Simulation summary

GGA-PBEsol run on orthorhombic potassium mercury indium selenide (KHg₂InSe₄) in I222, no. 23, +1.5% shear strain between [100] and [010] finished: strain energy = 0.282 meV per atom, shearing stress (τ) = 0.201 GPa
HSE06 run on rhombohedral Ga₃BP₄ in R3m, no. 160 finished: computed energy gap = 1.49 eV